| crystal | method | remark | result |
|---|---|---|---|
| amorphous hafnium zirconium tantalum niobium oxide (Zr/(Hf+Zr+Ta+Nb) = 0.24, Ta/(Hf+Zr+Ta+Nb) = 0.21, Nb/(Hf+Zr+Ta+Nb) = 0.17) | r²SCAN+rVV10 | a learned potential made the glass | ρ 7.335 g/cc; elastic modulus 117 GPa; mean cationic coordination number ⟨CN⟩ 6.28; average bond length 2.070 Å; formation energy E_f -3.39 eV/atom |
| amorphous Ge13Nb10Al5Te72 oxide | r2SCAN meta-GGA | a learned potential made the glass | static relative permittivity εr 19.8 |